Simulation summary

r2SCAN+U predicts that BaMn2Ti2O7 (Imm2) has a calculated dE_g^dir/d ln V of 2.39 eV, a volume dependence of the magnetic moment, ∂ln m/∂ln V of 0.10 and a bulk modulus of 94.6 GPa.
HSE06 gives monoclinic RbZn(HSeO<sub>3</sub>)<sub>2</sub>Br (P2/c, No. 13) a calculated min. direct gap of 5.67 eV and a calculated band-gap energy (incl. SOC) of 5.53 eV.
r2SCAN+U predicts that Zn2VO(PO4)2 (I4cm) has a ∂E<sub>g</sub>/∂p of 4.0 meV/GPa, a calculated change in band gap per unit volumetric strain of -0.31 eV, a calculated dE_g^dir/d ln V of -0.44 eV, a volume dependence of the magnetic moment, ∂ln m/∂ln V of 0.21 and a bulk modulus of 77.6 GPa.
r2SCAN predicts that orthorhombic Sm<sub>2</sub>Cu<sub>3</sub>As<sub>3</sub> (Pnma, No. 62) has a samarium 5d density of states at the Fermi energy per eV per samarium atom of 0.092, a copper 3d density of states at the Fermi energy per eV per copper atom of 0.023, an arsenic 4s density of states at the Fermi energy per eV per arsenic atom of 0.003 and an arsenic 4p density of states at the Fermi energy per eV per arsenic atom of 0.051.
r2SCAN shifted to the HSE06 gap predicts that trigonal CsSmW<sub>2</sub>O<sub>8</sub> (P-3m1, No. 164) has a RI at 589 nm (polarization ⊥ c) of 1.71 and a refractive index along the c axis at 589 nm of 1.75.
r2SCAN gives orthorhombic CaHf<sub>2</sub>TeO<sub>8</sub> (Cmmm, No. 65) an electron occupation of the 2p subshell per oxygen atom of 5.0 and an occupied O 2p band center relative to the valence band maximum of -2.36 eV.
r2SCAN predicts that La2MgAg3Al4 (P-4m2) has an electron occupation of the 3p subshell per aluminum atom of 2.5 and an occupied Al 3p band center relative to the Fermi level of -2.13 eV.
r2SCAN gives hexagonal Pd<sub>6</sub>BiSb<sub>2</sub> (P-62m, No. 189) (remark: metallic, and in good metals electrons carry most of the heat) a B/G ratio of 6.29, a longitudinal elastic wave velocity (v<sub>l</sub>) of 3.71 km s⁻¹, a v<sub>t</sub> of 1.34 km s⁻¹, an average elastic wave velocity v<sub>m</sub> of 1.53 km s⁻¹, a characteristic Debye temperature Θ of 174 K and a minimum lattice thermal conductivity of 0.52 W/mK.